Calculated properties

Ca3Sn2PbTe6 in C2/m
functional: SCAN
calculated smallest direct gap: 0.530 eV

Al₅C₃N in P6₃mc, +1% biaxial strain in the (0001) plane
functional: PBEsol
energy relative to the unstrained cell: 2.979 meV/atom
mean in-plane stress, positive in tension: 4.133 GPa

W₃NbMo₂Ru₃Ni₃ in P1̄
functional: HSE06
volume: 13.8 Å³/atom

BaSrH₃I in C2/m
functional: PBEsol
transverse speed of sound in a polycrystal: 2.035 km/s
elastic Debye temperature: 245.3 K